NiCoMn$_2$ (P4/mmm, tetragonal)
functional: r²SCAN
mean atomic volume: 12.0 Å3/atom